DFT results

## Ga3 Pt2 Sr4 [C2/m]
DFT-r2SCAN results
width of the energy range where the principal components of Re ε differ in sign: 0.00 eV
absorptive part ε_2 of the interband dielectric function averaged from 800 to 2500 nm: 36

## Pt1 Rh2 Sc5 [I4/mcm]
DFT-r2SCAN results
width of the energy range where the principal components of Re ε differ in sign: 0.00 eV
absorptive part ε_2 of the interband dielectric function averaged from 800 to 2500 nm: 41